Simulation summary

According to WC, Li$_6$Se$_2$ClI (space group P4/mmm) (remark: doubtful: it includes the strain energy of another functional's geometry) has a formation enthalpy of -1.23 eV per atom.

At the DFT (r2SCAN) level, NbVN2 (space group Pmm2) shows a formation enthalpy of -1.31 eV per atom.

According to SevenNet-l3i5 (machine-learned potential), Nb$_2$Se$_5$ (space group C2/m) has a formation enthalpy of -0.46 eV per atom.

At the PET-OMat-S (machine-learned potential) level, Hg4Zn4S7Se (space group P3m1) shows a formation enthalpy of -0.43 eV per atom.

At the DFT (PBE) level, lead zirconate titanate 50/50 (space group Fm-3m) (remark: doubtful: it includes the strain energy of another functional's geometry) shows a formation enthalpy of -2.33 eV per atom.

At the rVV10 level, Hg$_8$WSSe$_6$ (space group P3m1) shows a formation enthalpy of 0.24 eV per atom.

At the DFT (PBEsol) level, Pb2NbZrO6 (space group Fm-3m) (remark: doubtful: it includes the strain energy of another functional's geometry) shows a formation enthalpy of -2.28 eV per atom.

According to DFT (PBEsol), Hf5TiN6 (space group C2/m) has a formation enthalpy of -1.97 eV per atom.

At the PBE+U level, BaCr$_4$O$_9$ (space group P-6c2) shows a formation enthalpy of -2.18 eV per atom.

At the SevenNet-l3i5 (machine-learned potential) level, AsB3O6 (space group C2) shows a formation enthalpy of -2.09 eV per atom.

According to PET-OMAD-S (machine-learned potential), PNbAs$_2$I$_2$ (space group Imm2) has a formation enthalpy of -0.11 eV per atom.

According to PBE+D4, Ga$_2$AlNAs$_2$ (space group Imm2) has a formation enthalpy of -0.32 eV per atom.

At the SevenNet-l3i5 (machine-learned potential) level, TlNb$_4$O$_5$F (space group P4/mmm) shows a formation enthalpy of -2.07 eV per atom.

According to DFT (PBE), Te$_4$Se$_5$ (space group P1) (P1 order with 44% unlike pairs) (remark: doubtful: it includes the strain energy of another functional's geometry) has a formation enthalpy of 0.03 eV per atom.

At the DFT (r2SCAN) level, In$_2$NP (space group R3m) shows a formation enthalpy of -0.05 eV per atom.

At the DFT (r2SCAN) level, In$_3$Al$_3$P$_2$Sb$_4$ (space group P3m1) shows a formation enthalpy of -0.29 eV per atom.

At the DFT (LDA) level, MoAg (space group P-6m2) shows a formation enthalpy of 0.47 eV per atom.

According to DFT (PBE), ZrPdGe2Si2 (space group C2) (remark: doubtful: it includes the strain energy of another functional's geometry) has a formation enthalpy of -0.20 eV per atom.

At the DFT (LDA) level, CsNaClI (space group R3m) shows a formation enthalpy of -1.82 eV per atom.

According to PET-OMat-S (machine-learned potential), YInN$_2$ (space group Pm) has a formation enthalpy of -0.77 eV per atom.

At the LAK level, Ta$_3$WO$_8$ (space group Cmmm) (remark: doubtful: it includes the strain energy of another functional's geometry) shows a formation enthalpy of -2.66 eV per atom.

According to DFT (PBEsol), PtPd$_2$NiSi$_4$ (space group Pm) (remark: doubtful: it includes the strain energy of another functional's geometry) has a formation enthalpy of -0.63 eV per atom.

According to DFT (PBE), Li$_4$LaNbN$_4$ (space group P2/m) (remark: doubtful: it includes the strain energy of another functional's geometry) has a formation enthalpy of -0.79 eV per atom.

At the vdW-DF-C09 level, YSc2Ga2N5 (space group I4mm) shows a formation enthalpy of -1.49 eV per atom.